Ti8Fe2ZnCd (No. 139) (ε_[001] = -0.75%, uniaxial) was studied in r2SCAN, where its volume equals 15.6 Å³/atom. Within PBEsol, BaRhSbO6 (No. 149) is found to have a volume of 15.3 Å³/atom. Mg2ZnO3 (No. 139) was studied in r2SCAN, where its volume equals 9.4 Å³/atom. Ga2Al2As3Sb (No. 5) (ε_biax = -2% in the (001) plane) was studied in mBEEF, where its volume equals 23.7 Å³/atom. Within PET-OMat-S (machine-learned potential), MgRhSb (No. 216) is found to have a volume of 20.4 Å³/atom. TiNb3 (P4/nmm) was studied in r2SCAN, where its volume equals 17.8 Å³/atom. SnTaNbO6 (No. 8) was studied in SevenNet-0 (machine-learned potential), where its volume equals 15.4 Å³/atom. Within LDA, BaSrSe2O6 (No. 148) is found to have a volume of 16.7 Å³/atom. Within PBEsol, Al8P5Sb3 (Pm) (+0.75% biaxial strain in the (010) plane) is found to have a volume of 23.6 Å³/atom. Within r2SCAN, MgZn3Se3Te (No. 38) (ε_biax = -3% in the (001) plane) is found to have a volume of 24.4 Å³/atom. KLiZnTe2 (No. 119) was studied in r2SCAN, where its volume equals 28.7 Å³/atom. Within PBEsol, Rb3Bi3Te2SSe3 (No. 8) is found to have a volume of 32.9 Å³/atom. Ga6P3As2Sb (No. 115) was studied in GFN1-xTB (tight binding), where its volume equals 23.9 Å³/atom. Na3H2At (No. 139) (ε_biax = -1% in the (001) plane) was studied in r2SCAN, where its volume equals 20.8 Å³/atom. Within r2SCAN, RbCs2As (No. 225) is found to have a volume of 42.2 Å³/atom. Within PET-OMAD-S (machine-learned potential), In2GaBi3 (Cm) is found to have a volume of 27.9 Å³/atom.